| crystal | symmetry | method | remark | E_f [eV atom⁻¹] |
|---|---|---|---|---|
| VRu | P4/mmm | rMS-RPBEl | - | -0.28 |
| K4H2SeSI2 | Pm | DFT-PBEsol | - | -1.09 |
| HfZrTa2V4Ge4 | I4mm | vdW-DF3-opt2 | - | -0.54 |
| Ga4AlP4As | I-4m2 | DFT-PBEsol | - | -0.42 |
| MgPtPdSi | F-43m | SevenNet-l3i5 (machine-learned potential) | - | -0.62 |
| SbNSe | P2_1/c | r2SCAN+D3(BJ) | doubtful: it relaxed to a cell whose proportions differ from the given one's by over 8% | -0.08 |
| YZrAu2Ge2 | P3m1 | DFT-HSE06 | doubtful: it includes the strain energy of another functional's geometry | -0.70 |
| stannite CuZn2GaSe4 | I-42m | DFT-PBEsol | - | -0.56 |